{"formula": "rhombohedral intermetallic Sc2Ni15Ir2", "sg": "R-3m", "case": "193Ir Mössbauer spectroscopy", "xc": "r2SCAN", "quadrupolar splitting for Ir [mm/s]": 0.79, "zz component of the Ir electric-field-gradient tensor in its principal axis system [×10²¹ V/m²]": 5.13, "EFG asymmetry (Ir)": 0.00}